[SG4] AgSbTe in C2/m: D(E) averaged from about 0.2 eV below to about 0.2 eV above EF = 0.288 states/eV per atom
[TM] ZnY3N in Pm-3m, on the lattice of MgY3N: D(E) averaged from about 0.2 eV below to about 0.2 eV above EF = 1.015 states/eV per atom
[r2SCAN+SOC] Zn3Si in Cmmm, lattice parameters set to Cu3Si values: D(E) averaged from about 0.2 eV below to about 0.2 eV above EF = 0.246 states/eV per atom
[PBEsol] LiCaRuGa3 in R3m, (0001) in-plane biaxial strain of -1.5%: D(E) averaged from about 0.2 eV below to about 0.2 eV above EF = 0.601 states/eV per atom, mean in-plane stress (negative in compression) = -2.327 GPa
[LDA] CaIrGaMg in R3m: D(E) averaged from about 0.2 eV below to about 0.2 eV above EF = 0.637 states/eV per atom, mean Fermi velocity ⟨vF⟩ = 4.225 10⁵ m/s
[HSE06+D3(BJ)] LaMnAs in P4/nmm: D(E) averaged from about 0.2 eV below to about 0.2 eV above EF = 0.438 states/eV per atom, spin polarisation of the electronic states near the Fermi level = 7.66 %, highest spin moment of any atom = 4.157 μ_B
[PBEsol] Mo4N3 in R-3m: D(E) averaged from about 0.2 eV below to about 0.2 eV above EF = 0.624 states/eV per atom
[HSE06] CaPdGa2Sn in I4mm: D(E) averaged from about 0.2 eV below to about 0.2 eV above EF = 0.248 states/eV per atom
[PBEsol] ordered Sn0.25Ge0.625Si0.125 in R3m: D(E) averaged from about 0.2 eV below to about 0.2 eV above EF = 0.163 states/eV per atom
[LAK] Ru3Si in Fm-3m, lattice parameters set to Fe3Si values: D(E) averaged from about 0.2 eV below to about 0.2 eV above EF = 1.166 states/eV per atom, mean Fermi velocity ⟨vF⟩ = 2.273 10⁵ m/s
[HSE06] MgZrRu4 in F-43m, (001) in-plane biaxial strain of +3%: D(E) averaged from about 0.2 eV below to about 0.2 eV above EF = 0.675 states/eV per atom, E_strain = 11.91 meV/atom, mean in-plane stress (negative in compression) = 4.216 GPa
[HSE12s] BaAu5 in F-43m: D(E) averaged from about 0.2 eV below to about 0.2 eV above EF = 0.427 states/eV per atom
[PBEsol] rock-salt ZrN, (111) in-plane biaxial strain of -2.4%: D(E) averaged from about 0.2 eV below to about 0.2 eV above EF = 0.311 states/eV per atom, mean Fermi velocity ⟨vF⟩ = 10.21 10⁵ m/s, mean in-plane stress (negative in compression) = -11.36 GPa
[PBEsol+SOC] CoAu5 in Cmmm (remark: not the ground state): D(E) averaged from about 0.2 eV below to about 0.2 eV above EF = 0.840 states/eV per atom, highest spin moment of any atom = 1.845 μ_B, maximum on-site orbital magnetic moment (absolute value) = 0.091 μ_B
[optB86b-vdW] FeSe in P63/mmc: D(E) averaged from about 0.2 eV below to about 0.2 eV above EF = 1.105 states/eV per atom, mean Fermi velocity ⟨vF⟩ = 2.760 10⁵ m/s, spin polarisation of the electronic states near the Fermi level = -40.67 %, highest spin moment of any atom = 2.083 μ_B
[HSEsol] Sc6Sn2O in Fm-3m: D(E) averaged from about 0.2 eV below to about 0.2 eV above EF = 0.870 states/eV per atom
[HSEsol] ZrTe2 in R-3m, P = 3 GPa: D(E) averaged from about 0.2 eV below to about 0.2 eV above EF = 0.205 states/eV per atom, mean Fermi velocity ⟨vF⟩ = 5.890 10⁵ m/s
[r2SCAN+rVV10+SOC] SnSTe in P-3m1: D(E) averaged from about 0.2 eV below to about 0.2 eV above EF = 0.267 states/eV per atom
[PBEsol] BaLaCuO4 in I4mm, (001) in-plane biaxial strain of +1%: D(E) averaged from about 0.2 eV below to about 0.2 eV above EF = 0.246 states/eV per atom, E_strain = 1.397 meV/atom, mean in-plane stress (negative in compression) = 1.728 GPa
[vdW-DF-cx] Cu2GeS3 in Imm2, -2.25% uniaxial strain along [010]: D(E) averaged from about 0.2 eV below to about 0.2 eV above EF = 0.093 states/eV per atom, E_strain = 2.722 meV/atom, uniaxial stress σ (positive in tension) = -2.077 GPa
[optB88-vdW] LaCuAgGe2 in I-4m2: D(E) averaged from about 0.2 eV below to about 0.2 eV above EF = 0.274 states/eV per atom
[OFR2] Mn2N in P63/mmc, +1.2% biaxial strain in the (0001) plane: D(E) averaged from about 0.2 eV below to about 0.2 eV above EF = 0.837 states/eV per atom, E_strain = 4.508 meV/atom, mean in-plane stress (negative in compression) = 7.475 GPa
[r²SCAN] ordered Sr0.5Ca0.5RhGe in P4mm: D(E) averaged from about 0.2 eV below to about 0.2 eV above EF = 0.575 states/eV per atom, intraband plasma frequency ωp (isotropic average) = 3.540 eV, basal-plane Drude plasma energy ħω_p = 3.477 eV, unscreened plasma frequency along c = 3.663 eV, product of resistivity and electron mean free path, averaged over directions = 16.87 10⁻¹⁶ Ω m², resistivity–mean free path product in the basal plane = 17.04 10⁻¹⁶ Ω m²
[PBEsol] NbAu in P4/nmm: D(E) averaged from about 0.2 eV below to about 0.2 eV above EF = 0.805 states/eV per atom, mean Fermi velocity ⟨vF⟩ = 5.074 10⁵ m/s, elastic constant C11 = 252.4 GPa, elastic constant C12 = 136.6 GPa, elastic constant C13 = 160.7 GPa, elastic constant C33 = 266.1 GPa
[HSE06] Mo2Co in I4/mcm, lattice parameters set to Ta2Co values: D(E) averaged from about 0.2 eV below to about 0.2 eV above EF = 0.705 states/eV per atom
[HSE06] BaAuCuZn in R3m: D(E) averaged from about 0.2 eV below to about 0.2 eV above EF = 0.429 states/eV per atom, mean Fermi velocity ⟨vF⟩ = 7.059 10⁵ m/s
[BEEF-vdW] Ti3Mo2 in R-3m: D(E) averaged from about 0.2 eV below to about 0.2 eV above EF = 1.333 states/eV per atom
[MS2] Ba2Ni3 in P-3m1 (remark: doubtful): D(E) averaged from about 0.2 eV below to about 0.2 eV above EF = 0.894 states/eV per atom
[LDA] Ru2Si3 in P-3m1: D(E) averaged from about 0.2 eV below to about 0.2 eV above EF = 0.509 states/eV per atom
[optB88-vdW] ReWS2Se2 in Cm: D(E) averaged from about 0.2 eV below to about 0.2 eV above EF = 0.438 states/eV per atom
[PBEsol] ScRhPtPd in Pmmm: D(E) averaged from about 0.2 eV below to about 0.2 eV above EF = 0.993 states/eV per atom, mean Fermi velocity ⟨vF⟩ = 3.651 10⁵ m/s, GH = 93.20 GPa, Young's modulus (Voigt–Reuss–Hill average) = 242.3 GPa, intraband plasma frequency ωp (isotropic average) = 5.383 eV, product of resistivity and electron mean free path, averaged over directions = 7.524 10⁻¹⁶ Ω m²
[WC] CaMgZnAl in F-43m: D(E) averaged from about 0.2 eV below to about 0.2 eV above EF = 0.315 states/eV per atom, mean Fermi velocity ⟨vF⟩ = 9.134 10⁵ m/s